DFT results

MnFePt₆ (#123) (+1.5% uniaxial deformation along [110]) was studied in r2SCAN, where its net magnetization equals 1.2 μB/atom. Ge₅O₆ (#14) was studied in PBEsol, where its me* equals 0.61 mₑ. BiMnO₂S (#99) (in the unit cell of BiCoO₂S) was studied in r²SCAN+rVV10, where its mean density of states in a window of roughly ±0.2 eV centred on EF equals 0.137 states/eV per atom, its spin polarization around the Fermi energy equals 100 % and its largest local magnetic moment (spin contribution) equals 3.259 μ_B. Within PBEsol, fcc rhodium is found to have a mass density of 12.53 g/cm³, an average nearest-neighbour interatomic distance of 2.681 angstrom, an a of 3.792 angstrom and an average distance from the Rh site to its 12 nearest neighbors of 2.681 angstrom. Measurements on it find a density of 12.41 g/cm³ (ccp, 293 K) and a = 3.803 Å (296 K, X-ray diffraction). A nanosheet of SrBrI was studied in HSE06@PBE (remark: doubtful), where its ionization energy equals 7.3 eV. InSbSe3 (R3m) (-1.5% biaxial strain in the (0001) plane) was studied in LDA, where its volume equals 24 Å3/atom. TaWCN (#25) was studied in PBEsol, where its volume equals 10 Å3/atom. LiCaSn (#194) was studied in PET-OMAD-S (machine-learned potential), where its E_form equals -0.5 eV/atom.